With DFT-r2SCAN, we obtain for Fe5 Ge2 (No. 166) a modulus of rigidity of 60 GPa and a Young's modulus E of 158 GPa.
Calculations on Ba2WO3F4 (Cc) with G0W0 with the Bethe-Salpeter equation (from r2SCAN) yield a calculated Eg^opt (G0W0+BSE) of 4.54 eV, a lowest direct excitonic transition energy from G₀W₀ and the Bethe–Salpeter equation of 4.54 eV and a calculated exciton binding energy Eb accounted for in the optical band gap of 1.76 eV.
Calculations on Co3 Ir2 (No. 12) with DFT-r2SCAN yield a compression modulus of 214 GPa.
Calculations on Cu9 Ge4 Sr1 (No. 140) with DFT-r2SCAN yield a mean E_vac for a set of vacancies of 0.41 eV.
With r2SCAN+rVV10, we obtain for In3 N2 Y9 (No. 164) (remark: the magnetic order is undecided) a maximum magnetic moment on an individual atom of 0.08 Bohr magnetons, a magnetization of 0.06 T and an absolute spin polarisation at the Fermi level of 29 %.
Calculations on N5 Sc4 Ti1 (No. 139) with DFT-r2SCAN yield a V/N of 10.9 Å³/atom.
With r2SCANh, we obtain for O16 Sn7 Ti1 (No. 71) (NM calculation) a V/N of 11.8 Å³/atom.
Calculations on the (010) surface of CsBeAsO4 (Pna21) with DFT-r2SCAN yield a surface energy γ of 0.44 J/m².
Calculations on Sr4SiAs4 (P-43n) with DFT-HSE06 yield a calculated band gap of 1.73 eV.
Calculations on Au1 Li3 S2 (No. 72) with r2SCAN+rVV10 yield a density ρ of 4.64 g/cm3, an E_compound − E_competing phases of -4 meV/atom and an E_coh per atom of 3.63 eV/atom.
Calculations on rocksalt lutetium bismuthide with DFT-r2SCAN yield a V/N of 29.8 Å³/atom.
Calculations on a neutral vacant Cu site in stannite-type CuZn2GaS4 (in the copper-rich limit) with r2SCAN+rVV10 yield an energy of formation of 0.94 eV.